Computed values

Formula, System, Theory, Remark, Result
clean (0001) surface of ruthenium, "HfCl4 adsorbed on a full inhibitor layer of CF3C2H4SH (bound by CF3C2H4SH → C3H4SF3* + ½ H2; 5.7 per nm²), less one molecule per cell,, 1.57 nm² periodic slab model", transition-state theory on r2SCAN+rVV10, not checked against measurements; the reference layer relaxed to a lower form; with estimated vibrations, base-10 logarithm of the rate constant for desorption of the intact molecule in s⁻¹ at 150 °C 12.7
bare W(110), "reaction C5H14NSi* → CH2* + C4H12NSi* at a full inhibitor layer of (dimethylamino)trimethylsilane (bound by SiMe3(NMe2) → SiC5H14N* + ½ H2; 2.0 per nm²), 1.48 nm² cell", optB88-vdW//r2SCAN+rVV10, r2SCAN+rVV10 missed its lab check on layers' densities and losses, energy barrier 0.23 eV
Ge(100) (2×1) reconstructed surface with every dimer atom capped by one H, "MoCl5 adsorbed, 1.28 nm² periodic slab model", optB88-vdW//r2SCAN+rVV10, not checked against measurements; an electron probably moves on adsorption, non-dissociative adsorption energy (negative if bound) -1.07 eV
OH-terminated amorphous HfO2 (6.7 OH nm⁻²), "reaction O-H* + ZnEt2 → O-ZnEt* + C2H6 (ZnEt2 = diethylzinc) at a full inhibitor layer of butanethiol (bound by BuSH + OH* → C4H9S* + H2O; 3.3 per nm²), less one molecule per cell,, 1.19 nm² periodic slab model", r2SCAN+rVV10, one patch of a glass that a learned potential made, "qB(reacting O, TS) from Bader charge analysis -1.32 e; qB(reacting H, TS) from Bader charge analysis 0.43 e; qB(reacting Zn, TS) from Bader charge analysis 0.98 e; qB(reacting C, TS) from Bader charge analysis -0.38 e"
"model native oxide of Mo (amorphous MoO3, 4.1 OH per nm²) bearing O-MoF5* from O-H* + MoF6 → O-MoF5* + HF", "H2 adsorbed, 1.46 nm² periodic slab, gas held at 10 Pa", transition-state theory on HSE06-D3(BJ)//r2SCAN+rVV10, not checked against measurements; one patch of a glass that a learned potential made; the precursor's own reaction is doubtful, "log10 of the equilibrium site occupancy (fraction of sites) by the intact molecule at 250 °C, neglecting reactions -7.3"
amorphous SiO2 with 4.1 OH per nm², "reaction O-H* + Mn(iPr-amd)2 → O-Mn(iPr-amd)* + HiPr-amd (Mn(iPr-amd)2 = bis(N,N'-diisopropylacetamidinato)manganese) at a full inhibitor layer of (dimethylamino)trimethylsilane (bound by SiMe3(NMe2) + H* → SiC3H9* + C2H7N; 2.8 per nm²), less one molecule per cell,, 1.45 nm² cell, gas at 10 Pa", transition-state theory on rev-vdW-DF2//r2SCAN+rVV10, not checked against measurements; crowded by its periodic images; one patch of a glass that a learned potential made; the slab has a lower form; with estimated vibrations, "log10 of the site-normalized net reaction rate in s⁻¹ at 150 °C, with competing channels neglected -5.9; log10 of the site-normalized net reaction rate in s⁻¹ at 250 °C, with competing channels neglected -5.9; log10 of the site-normalized net reaction rate in s⁻¹ at 350 °C, with competing channels neglected -5.9"
OH-terminated amorphous Al2O3 (7.2 OH nm⁻²), "reaction MoCl5 → MoCl4* + Cl* at a full inhibitor layer of octylphosphonic acid (bound by OctPO3H2 → OctPO3H2*; 4.5 per nm²), less one molecule per cell,, 1.11 nm² periodic slab model", rev-vdW-DF2//r2SCAN+rVV10, not checked against measurements; an unconfirmed saddle; one patch of a glass that a learned potential made; the reference layer relaxed to a lower form; the slab has a lower form, "transition-state energy relative to the separated reactants 1.04 eV; energy barrier with respect to the adsorbed state 1.96 eV; TS energy on the inhibited surface relative to that on the uninhibited surface, each at its best site 2.45 eV"
clean (111) surface of copper, "reaction [C3H3N2]* + Ru(tmm)(CO)3 → [C3H3N2]Ru(tmm)(CO)2* + CO (Ru(tmm)(CO)3 = tricarbonyl(trimethylenemethane)ruthenium) at a full inhibitor layer of imidazole (bound by imidazole → C3H3N2* + ½ H2; 6.1 per nm²), less one molecule per cell,, 1.48 nm² periodic slab model", rev-vdW-DF2//r2SCAN+rVV10, not checked against measurements; a higher saddle may lie on the way; a spectator ligand has slipped on or left its metal; an unconfirmed saddle, transition-state energy relative to the separated reactants 1.93 eV; energy barrier with respect to the adsorbed state 2.40 eV
β-Si3N4(0001) with Si-H and NH surface densities of 6.0 and 6.0 nm⁻², "reaction MoF6 → MoF5* + F* (opening one of the surface's Si-N bonds), 1.50 nm² periodic slab model", r2SCAN+rVV10, this method missed its lab check on barriers; includes a rearrangement of the surface; the adsorbed molecule has a nearly broken bond; the path was followed in a higher electronic state, energy barrier with respect to the adsorbed state 3.26 eV
"Si0.5Ge0.5(100), with OH on each dimer's Si and H on its Ge, on alternate sides of the row", "reaction Ge-H* + Ru(tmm)(CO)3 → Ge-Ru(CO)3(tmm·H)* (Ru(tmm)(CO)3 = tricarbonyl(trimethylenemethane)ruthenium), 1.22 nm² cell, gas at 10 Pa", transition-state theory on optB88-vdW//r2SCAN+rVV10, r2SCAN+rVV10 missed its lab check on sticking probabilities; one random arrangement of the alloy, "Arrhenius activation energy of the reaction from the adsorbed state at 250 °C 1.60 eV; lg(k/s⁻¹) for the reaction starting from the adsorbed state, 250 °C -2.6; log10 kr (reverse reaction, kr in s⁻¹) at 250 °C -4.4; log10 of the probability of reaction per gas-surface collision at 250 °C -14.2"
bare TiN(100), "reaction Cu(dmap)2 → Cu(dmap)* + dmap* (Cu(dmap)2 = bis(1-dimethylamino-2-propoxo)copper), 1.78 nm² cell", r2SCAN+rVV10, not checked against measurements; a structure isn't fully relaxed, reaction energy from the separated reactants to the adsorbed products -4.11 eV
bare Ta(110), "reaction Ru(EtCp)2 → Ru(EtCp)* + EtCp* (Ru(EtCp)2 = bis(ethylcyclopentadienyl)ruthenium), 1.23 nm² cell", r2SCAN+rVV10, -, "qB(reacting Ru, TS) from Bader charge analysis -0.34 e"
Si(110) at 1 ML H coverage (one H on every top-layer Si), "reaction Si-H* + HfCp(NMe2)3 → Si-Hf(C5H5)(NMe2)2* + HNMe2 (HfCp(NMe2)3 = (cyclopentadienyl)tris(dimethylamido)hafnium), 1.25 nm² periodic slab model", HSE06-D3(BJ)//r2SCAN+rVV10, r2SCAN+rVV10 missed its lab check on barriers; a higher saddle may lie on the way, energy barrier with respect to the adsorbed state 0.64 eV; transition-state energy relative to the separated reactants -0.09 eV
OH-terminated amorphous TiO2 (4.1 OH nm⁻²), "reaction O-H* + Mo(C6H6)2 → O-Mo(C6H6)(C6H6·H)*, 1.46 nm² periodic slab model", r2SCAN+rVV10, not checked against measurements; a structure isn't fully relaxed; one patch of a glass that a learned potential made, reaction energy from the separated reactants to the adsorbed products -1.05 eV
(0001) facet of wurtzite-type ZnO bearing 5.6 bridging hydroxyl (OH) groups per square nanometer, "reaction C4H9S* → C4H8 + SH* at a full inhibitor layer of butanethiol (bound by BuSH + OH* → C4H9S* + H2O; 5.5 per nm²), 1.44 nm² periodic slab model", transition-state theory on ωB97M-V//r2SCAN+rVV10, r2SCAN+rVV10 missed its lab check on layers' densities and losses; the polar slab has an unscreened field, "Arrhenius Ea,fwd at 250 °C 2.89 eV; decadic logarithm of the rate constant for the forward step in s⁻¹ at 250 °C -13.7; log10 kr (reverse reaction, kr in s⁻¹) at 250 °C -7.8; Ea,des of the gaseous product at 250 °C (Arrhenius) 0.40 eV; decadic logarithm of the rate constant for release of the gaseous product from the surface in s⁻¹ at 250 °C 12.1"